DFT results

KGaPH [P3m1]; DFT (PBEsol); electron effective mass 0.15 m_0